DFT results

According to r²SCAN+rVV10, the reaction O-SiH3* + tBuOH → O-SiH2(OtBu)* + H2 (co-reactant's ligand exchange; following O-H* + SiH3(NiPr2) → O-SiH3* + HNiPr2; the grafted Si is bonded to one O of the surface) on α-cristobalite SiO₂(101) slab with 4.9 single Si–OH groups per square nanometer of surface (calculated in a cell of 1.63 square nanometers) has a lower bound on the magnitude of the TS imaginary frequency of 809 1/cm.